MACE-MPA-0 (machine-learned potential) run on orthorhombic intermetallic TaW2Cr in Imm2, no. 44 finished: B0 = 296 GPa
r2SCAN run on LiF2 in P-1 finished: minimum optical phonon frequency ω_min at the Γ point (imaginary modes negative) = 61.00 cm^-1, direction-averaged optical dielectric constant = 2.201, static refractive index n(0) averaged over directions = 1.484
AM05 run on orthorhombic SbInO3 in Pna2_1, no. 33 finished: harmonic average of the effective mass of holes over crystal directions = 1.588 mₑ
LDA run on RbPBr6 in C2/m, +3% biaxial strain in the (001) plane, other dimensions held finished: elastic strain energy = 4.643 meV/atom, average in-plane normal stress (+ tensile, − compressive) = 0.737 GPa